{"compound": "BaZnO2", "space_group": "Cmcm", "system": "(130) surface", "method": "DFT-r2SCAN", "remark": "on (130), next to O and Zn", "final-state energy for H₂ dissociation onto adjacent sites (r2SCAN) [eV]": -0.78}
{"compound": "Ti4Nb4Re4Hg3", "space_group": "I4/mmm", "system": "(001) surface", "method": "DFT-r2SCAN", "remark": "on (001), next to Hg and Ti", "final-state energy for H₂ dissociation onto adjacent sites (r2SCAN) [eV]": 0.84}